DFT results

AlBeB (331) in F-43m / r²SCAN+rVV10 / surface energy per unit area: 2.04 J/m^2
In3La (100) in Pm-3m / r²SCAN+rVV10 / surface energy per unit area: 0.98 J/m^2
CuLaSi (10-13) in P63/mmc / r²SCAN / surface energy per unit area: 1.27 J/m^2
TlPdCa2 (110) in Fm-3m / r²SCAN / surface energy per unit area: 0.67 J/m^2
half-Heusler SnPtTi (110) / r²SCAN+rVV10 / surface energy per unit area: 2.09 J/m^2
Mg2LuLa (100) in Fm-3m / r²SCAN / surface energy per unit area: 0.98 J/m^2
ScKSeS (01-11) in P3m1 / r²SCAN+rVV10 / surface energy per unit area: 0.57 J/m^2
Th3Si2 in P4/mbm, (001) surface / GGA-PBE / surface energy per unit area: 1.46 J/m^2
Zn2NBr (100) in Pna21 / r²SCAN+rVV10 / surface energy per unit area: 0.85 J/m^2
dibarium silicide (Ba2Si) in Pnma, (010) slab / GGA-PBE / surface energy per unit area: 0.48 J/m^2
BaLiHTe (10-11) in P3m1 / r²SCAN+rVV10 / surface energy per unit area: 0.73 J/m^2
PbFCl-type calcium hydride bromide (001) / r²SCAN+rVV10 / surface energy per unit area: 0.14 J/m^2